Calculated properties

Within r2SCAN with spin–orbit coupling, n-type carriers in CsCu₂Br₃ (Cmcm, orthorhombic) is found to have an absolute Seebeck coefficient S(T = 600 K) at doping level N = 1e+18 cm⁻³ of -450 μV K⁻¹, an absolute Seebeck coefficient S(T = 600 K) at doping level N = 1e+19 cm⁻³ of -257 μV K⁻¹ and an absolute Seebeck coefficient S(T = 600 K) at doping level N = 1e+20 cm⁻³ of -97 μV K⁻¹.
Within HSE06 with spin–orbit coupling, hole carriers in Ge₃Sb₂O₉ (P6₃/m, hexagonal) is found to have an absolute Seebeck coefficient S(T = 600 K) at doping level N = 1e+18 cm⁻³ of 646 μV K⁻¹, an absolute Seebeck coefficient S(T = 600 K) at doping level N = 1e+19 cm⁻³ of 448 μV K⁻¹, an absolute Seebeck coefficient S(T = 600 K) at doping level N = 1e+20 cm⁻³ of 255 μV K⁻¹ and an absolute Seebeck coefficient S(T = 600 K) at doping level N = 1e+21 cm⁻³ of 93 μV K⁻¹.
Hole carriers in triarsenic acid (P-1, triclinic) was studied in HSE06 with spin–orbit coupling (remark: The holes are so heavy that they may hop rather than move in bands, which the calculation assumes), where its absolute Seebeck coefficient S(T = 600 K) at doping level N = 1e+18 cm⁻³ equals 817 μV K⁻¹, its absolute Seebeck coefficient S(T = 600 K) at doping level N = 1e+19 cm⁻³ equals 619 μV K⁻¹, its absolute Seebeck coefficient S(T = 600 K) at doping level N = 1e+20 cm⁻³ equals 421 μV K⁻¹ and its absolute Seebeck coefficient S(T = 600 K) at doping level N = 1e+21 cm⁻³ equals 224 μV K⁻¹.
Within r2SCAN with spin–orbit coupling, n-type carriers in Ba₂GeS₄ (P2₁/m, monoclinic) is found to have an absolute Seebeck coefficient S(T = 600 K) at doping level N = 1e+18 cm⁻³ of -631 μV K⁻¹, an absolute Seebeck coefficient S(T = 600 K) at doping level N = 1e+19 cm⁻³ of -433 μV K⁻¹, an absolute Seebeck coefficient S(T = 600 K) at doping level N = 1e+20 cm⁻³ of -240 μV K⁻¹ and an absolute Seebeck coefficient S(T = 600 K) at doping level N = 1e+21 cm⁻³ of -79 μV K⁻¹.
Hole carriers in ordered In₀.₂₅Al₀.₇₅As (P-43m, cubic) was studied in HSE06 with spin–orbit coupling, where its absolute Seebeck coefficient S(T = 600 K) at doping level N = 1e+18 cm⁻³ equals 610 μV K⁻¹, its absolute Seebeck coefficient S(T = 600 K) at doping level N = 1e+19 cm⁻³ equals 413 μV K⁻¹, its absolute Seebeck coefficient S(T = 600 K) at doping level N = 1e+20 cm⁻³ equals 227 μV K⁻¹ and its absolute Seebeck coefficient S(T = 600 K) at doping level N = 1e+21 cm⁻³ equals 93 μV K⁻¹.
Within HSE06, hole carriers in erbium pyrosilicate (C2/m, monoclinic) is found to have an absolute Seebeck coefficient S(T = 600 K) at doping level N = 1e+18 cm⁻³ of 791 μV K⁻¹, an absolute Seebeck coefficient S(T = 600 K) at doping level N = 1e+19 cm⁻³ of 593 μV K⁻¹, an absolute Seebeck coefficient S(T = 600 K) at doping level N = 1e+20 cm⁻³ of 396 μV K⁻¹ and an absolute Seebeck coefficient S(T = 600 K) at doping level N = 1e+21 cm⁻³ of 208 μV K⁻¹.
Within r2SCAN with spin–orbit coupling, holes in LiLaGe2 (Pnma) (remark: The undoped crystal's own electrons and holes change the coefficient by 10 μV/K or more up to 10²¹ per cm³ at 300 K, up to 10²¹ at 600 K and up to 10²¹ at 900 K, and the second set's often at heavier doping and lower temperature too. Those values, of which some even have their sign reversed, hang on the overlap, and on giving electrons and holes the same relaxation time. r2SCAN can close a real gap. HSE06 gives these bands no gap) is found to have an absolute Seebeck coefficient S(T = 600 K) at doping level N = 1e+18 cm⁻³ of 4 μV K⁻¹, an absolute Seebeck coefficient S(T = 600 K) at doping level N = 1e+19 cm⁻³ of 4 μV K⁻¹, an absolute Seebeck coefficient S(T = 600 K) at doping level N = 1e+20 cm⁻³ of 4 μV K⁻¹ and an absolute Seebeck coefficient S(T = 600 K) at doping level N = 1e+21 cm⁻³ of 3 μV K⁻¹.
N-type carriers in lithium yttrium double molybdate (P-1, triclinic) was studied in r2SCAN with spin–orbit coupling (remark: The electrons are so heavy that they may hop rather than move in bands, which the calculation assumes), where its absolute Seebeck coefficient S(T = 600 K) at doping level N = 1e+18 cm⁻³ equals -823 μV K⁻¹, its absolute Seebeck coefficient S(T = 600 K) at doping level N = 1e+19 cm⁻³ equals -624 μV K⁻¹, its absolute Seebeck coefficient S(T = 600 K) at doping level N = 1e+20 cm⁻³ equals -426 μV K⁻¹ and its absolute Seebeck coefficient S(T = 600 K) at doping level N = 1e+21 cm⁻³ equals -226 μV K⁻¹.
N-type carriers in AgInGeSe₄ (I-4, tetragonal) was studied in HSE06 with spin–orbit coupling, where its absolute Seebeck coefficient S(T = 600 K) at doping level N = 1e+18 cm⁻³ equals -381 μV K⁻¹, its absolute Seebeck coefficient S(T = 600 K) at doping level N = 1e+19 cm⁻³ equals -194 μV K⁻¹ and its absolute Seebeck coefficient S(T = 600 K) at doping level N = 1e+20 cm⁻³ equals -66 μV K⁻¹.
N-type carriers in InSe₃ (P1, triclinic) was studied in HSE06 with spin–orbit coupling, where its absolute Seebeck coefficient S(T = 600 K) at doping level N = 1e+18 cm⁻³ equals -551 μV K⁻¹, its absolute Seebeck coefficient S(T = 600 K) at doping level N = 1e+19 cm⁻³ equals -354 μV K⁻¹, its absolute Seebeck coefficient S(T = 600 K) at doping level N = 1e+20 cm⁻³ equals -172 μV K⁻¹ and its absolute Seebeck coefficient S(T = 600 K) at doping level N = 1e+21 cm⁻³ equals -46 μV K⁻¹.
Hole carriers in In₂Te₂S (C2/m, monoclinic) was studied in HSE06 with spin–orbit coupling, where its absolute Seebeck coefficient S(T = 600 K) at doping level N = 1e+18 cm⁻³ equals 576 μV K⁻¹, its absolute Seebeck coefficient S(T = 600 K) at doping level N = 1e+19 cm⁻³ equals 379 μV K⁻¹, its absolute Seebeck coefficient S(T = 600 K) at doping level N = 1e+20 cm⁻³ equals 194 μV K⁻¹ and its absolute Seebeck coefficient S(T = 600 K) at doping level N = 1e+21 cm⁻³ equals 68 μV K⁻¹.
Hole carriers in In₂Te₂Se (I4₁md, tetragonal) was studied in HSE06 with spin–orbit coupling, where its absolute Seebeck coefficient S(T = 600 K) at doping level N = 1e+18 cm⁻³ equals 564 μV K⁻¹, its absolute Seebeck coefficient S(T = 600 K) at doping level N = 1e+19 cm⁻³ equals 370 μV K⁻¹, its absolute Seebeck coefficient S(T = 600 K) at doping level N = 1e+20 cm⁻³ equals 207 μV K⁻¹ and its absolute Seebeck coefficient S(T = 600 K) at doping level N = 1e+21 cm⁻³ equals 93 μV K⁻¹.